Calculated properties

## the aqueous cleavage of the Si-Si bond of SiH2(OH)-SiH(SiH3)2 (a cluster model of silicon) by HF, 3 further explicit waters, etchant at 1 mol/L, associative path
ωB97M-V/SMD//B3LYP-D4 results
remark: this method missed its lab check
relative Gibbs energy of the pre-reactive complex (25 °C, separated reactants as zero): 21.4 kJ/mol
relative Gibbs energy of TS1 (Si-F bond forming and H transfer, 25 °C, separated reactants taken as zero): 55.3 kJ/mol
ΔG(INT1, adduct) at 25 °C relative to separated reactants: 48.3 kJ/mol
ΔG‡ of TS2 (Si–Si scission, 25 °C) measured from the separated reactants: 64.8 kJ/mol
ΔG(separated reactants → Int2) at 25 °C, with the bond cleaved and a new substituent on the central atom: 52.6 kJ/mol
Gibbs free energy of TS3 (3 H transfers) relative to the separated reactants at 25 °C: 60.4 kJ/mol

## H3O⁺-assisted Si–O bond cleavage by H3PO4 in the low-k organosilicate cluster model Si(CH3)(OH)2-OSiH3 in aqueous solution, 3 extra explicit H2O, [preassociated etchant] = 1 M, associative mechanism
r2SCAN-D4/SMD//B3LYP-D4 results
remark: this method missed its lab check
relative Gibbs energy of the pre-reactive complex (25 °C, separated reactants as zero): 7.1 kJ/mol
relative Gibbs energy of TS1 (Si-O bond forming and H transfer, 25 °C, separated reactants taken as zero): 65.8 kJ/mol
ΔG(INT) vs. separated reactants (adduct, 25 °C): 61.0 kJ/mol
ΔG‡ of the second TS (Si–O scission with H transfer, 25 °C) measured from the separated reactants: 66.7 kJ/mol
G(product complex) − G(separated reactants) at 25 °C: 23.4 kJ/mol